Computed values

With DFT-r2SCAN, we obtain for Mg3Ni4In (P4/mmm) a mean Mg Bader volume of 5.3 Å3, a mean Ni Bader volume of 19.6 Å3 and a mean In Bader volume of 18.2 Å3.

Calculations on Sc3CoBi (P2_1/m) with DFT-r2SCAN yield a mean Sc Bader volume of 14.0 Å3, a mean Co Bader volume of 23.5 Å3 and a mean Bi Bader volume of 43.5 Å3.

Calculations on Sc6Ir2Ga (Immm) with DFT-r2SCAN yield a mean Sc Bader volume of 14.4 Å3, a mean Ir Bader volume of 32.2 Å3 and a mean Ga Bader volume of 35.2 Å3.

Calculations on vacancy-ordered double perovskite potassium hexabromopalladate(IV) with r2SCAN+rVV10 yield a mean K Bader volume of 22.1 Å3, a mean Pd Bader volume of 14.0 Å3 and a mean Br Bader volume of 34.3 Å3.

With r2SCAN+rVV10, we obtain for K3U2VTe6 (C2/m) a mean K Bader volume of 22.3 Å3, a mean U Bader volume of 23.6 Å3, a mean V Bader volume of 14.6 Å3 and a mean Te Bader volume of 47.1 Å3.

With DFT-r2SCAN, we obtain for Zr2FePt9 (P4/mmm) a mean Zr Bader volume of 11.3 Å3, a mean Fe Bader volume of 9.9 Å3 and a mean Pt Bader volume of 17.4 Å3.

With DFT-r2SCAN, we obtain for Ti4RhGa3 (P4/mmm) a mean Ti Bader volume of 11.3 Å3, a mean Rh Bader volume of 21.2 Å3 and a mean Ga Bader volume of 19.0 Å3.

Calculations on Ta2Nb3Ru (Cmmm) with DFT-r2SCAN yield a mean Ta Bader volume of 17.9 Å3, a mean Nb Bader volume of 15.8 Å3 and a mean Ru Bader volume of 19.8 Å3.